Simulation summary

VPd6In (P4/mmm), at 2.5 GPa by PBEsol → mean atomic volume 15 Å³ per atom
C16H4F10N4 (P-1, triclinic), at 2 GPa by r2SCAN+D3(BJ) → CBM effective mass 2.49 m0
TiRh2Al5 (Cm, monoclinic), on the lattice of TiNi2Al5 by PBEsol → DOS near EF (about ±0.2 eV) 0.527 states/eV per atom
LaMnTiSn2 (I-4m2) by MACE-MPA-0 (machine-learned potential) → mean atomic volume 24 Å³ per atom